Q: What does rev-vdW-DF2 give for the cyclic adsorbate cyclo[C(CC)CHCHCCHCH] on a Ru(10-11) slab?
A: The closest C(ads)–Ru(surf) contact is 2.04 angstrom and the d_max(C-C) within the adsorbate is 1.48 angstrom.